{"formula": "amorphous InGaZnO4 with 6.9 OH/nm²", "case": "reaction O-H* + O-AlCl2* → (O)2AlCl* + HCl (later ligand exchange; following O-H* + AlCl3 → O-AlCl2* + HCl; the grafted Al is bonded to one O and one OH of the surface), in-plane supercell area 1.16 nm²", "xc": "r²SCAN+rVV10", "remark": "one patch of a glass that a learned potential made; the saddle covers only part of the step", "net charge of the reacting H atom from Bader analysis of the transition state [e]": 0.60, "net charge of the reacting Al atom from Bader analysis of the transition state [e]": 2.52, "net charge of the reacting Cl atom from Bader analysis of the transition state [e]": -0.75}
{"formula": "NH2NH on Mo(111)", "xc": "RPBE//rev-vdW-DF2", "remark": "the same calculation in rev-vdW-DF2 missed its lab check", "formation energy ΔEf with respect to gaseous NH3 and H2 [eV]": 0.72}